Computed values

[r2SCAN] Ag3Cu3Pt (Cmcm, #63), +0.5% biaxial strain in the (100) plane: volume = 15 Å³/atom